Simulation summary

formula	case	method	Cu–C distance (center to ligand) [Å]
gaseous CuEt⁻	doublet, anion of: ethylcopper	ωB97X-D3(BJ)	1.979